At the RPBE level, a (0 0 1) slab of monoclinic Ni18SiSb17 (Cm, no. 8) shows an adsorption energy of S by RPBE of -1.63 eV. At the RPBE level, a (1 0 0) slab of monoclinic Rh5IrSe8 (P2/m, no. 10) (slab: large) shows an adsorption energy of S by RPBE of -0.80 eV and an adsorption energy of H less that of S by RPBE of 0.56 eV.